Within DFT-LDA, Co2Ni5Al7 in P2/m is found to have an a of 6.342 Å, a unit-cell edge length b of 2.800 Å, a lattice constant c of 9.001 Å, a ρ_calc of 6.301 g cm⁻³, an average nearest-neighbor distance ⟨d_NN⟩ of 2.440 Å and an angle between the a and c axes of the conventional cell of 98.32 deg.
PdPtCu6 in Fm-3m was studied in GGA-PBE, where its a equals 7.447 Å, its ρ_calc equals 10.98 g cm⁻³ and its average nearest-neighbor distance ⟨d_NN⟩ equals 2.633 Å.
Within PBE+D3(BJ), MoSSe in P-6m2 is found to have an a of 3.210 Å, a lattice constant c of 12.40 Å, a ρ_calc of 6.211 g cm⁻³, an average nearest-neighbor distance ⟨d_NN⟩ of 2.464 Å, a minimum first-shell distance around Mo of 2.413 Å and a largest Mo–ligand distance in the first coordination shell of 2.515 Å.
Within GGA-PBEsol, Cs4SeS4 in P-43m (+3% biaxial strain in the (111) plane) is found to have an a of 6.993 Å, a ρ_calc of 3.595 g cm⁻³, an average nearest-neighbor distance ⟨d_NN⟩ of 2.877 Å, a minimum first-shell distance around Cs of 3.434 Å, a largest Cs–ligand distance in the first coordination shell of 3.768 Å and an out-of-plane strain ε_⊥ for the (111) orientation of -2.780 %.